Simulation summary

With PBEsol on r2SCAN geometries, we obtain for vacancy-mediated magnesium diffusion in NbSi₂ (niobium disilicide) (No. 180) (substituting for Si, as a complex with a vacant Si site) (remark: not checked against measurements) a solute-vacancy binding energy (positive if they attract) of 0.16 eV.